HSEsol gives AgCuAl [Fmmm, orthorhombic] a volume of 15 Å³/atom.
DFT (r2SCAN) gives Ti2GeSi3 [P4/mmm] a volume of 15 Å³/atom.
MACE-MPA-0 (machine-learned potential) gives LaCu2Sn3 [P6/mmm, hexagonal] a volume of 23 Å³/atom.
DFT (PBEsol) gives TaRhPt2 [P4/mmm, tetragonal] a volume of 15 Å³/atom.
PET-OMAD-S (machine-learned potential) predicts that Hf3ZrZn2In2 [I4mm, tetragonal] has a volume of 19 Å³/atom.
DFT (PBEsol) predicts that Hf3TiRh4As4 [P-43m, cubic] has a volume of 18 Å³/atom.
DFT (r2SCAN) predicts that Sr2MgN6C6O6 [R-3, rhombohedral] has a volume of 11 Å³/atom.
hybrid DFT (HSE06) predicts that RbMgH2F [P4/mmm] has a volume of 14 Å³/atom.
DFT (PBEsol) gives TaAl2Cu [P4/mmm] a volume of 15 Å³/atom.
r²SCAN+rVV10 predicts that Hf3VP4 [P3m1] has a volume of 17 Å³/atom.
SevenNet-l3i5 (machine-learned potential) gives RbAlMo2O8 [P-3m1, trigonal] a volume of 18 Å³/atom.
BEEF-vdW predicts that Al7P4Sb3 [R3m, rhombohedral] has a volume of 25 Å³/atom.
DFT (PBEsol) predicts that Ga4PAsSb2 [Pmm2, orthorhombic] has a volume of 25 Å³/atom.
DFT (r2SCAN) predicts that LaPt2Ag2 [Fmmm, orthorhombic] has a volume of 21 Å³/atom.
DFT (LDA) gives InAl3P2Sb2 [P-4m2] a volume of 26 Å³/atom.
DFT (r2SCAN) predicts that Cd2Sn2PSb3 [C2] has a volume of 32 Å³/atom.
PET-MAD-S 1.6 (machine-learned potential) gives MgZn3S3Te [Amm2, orthorhombic] a volume of 23 Å³/atom.
DFT (PBEsol) gives Sn5Ge2Si3 [R3m, rhombohedral] a volume of 28 Å³/atom.
DFT (r2SCAN) gives Mg7Sn [P-6m2, hexagonal] a volume of 23 Å³/atom.
DFT (PBEsol) predicts that Cd2Zn5S7 [R3m, rhombohedral] has a volume of 21 Å³/atom.
DFT (r2SCAN) predicts that In3GaBNP4 [Cm, monoclinic] has a volume of 19 Å³/atom.
PET-MAD-S 1.6 (machine-learned potential) predicts that SrCu2P4 [I4/mmm, tetragonal] has a volume of 18 Å³/atom.
DFT (r2SCAN) predicts that CsAlTe2 [C2] (remark: doubtful) has a volume of 46 Å³/atom.
r²SCAN+D3(BJ)-ATM+SOC predicts that LaPdCuZn [R3m] has a volume of 20 Å³/atom.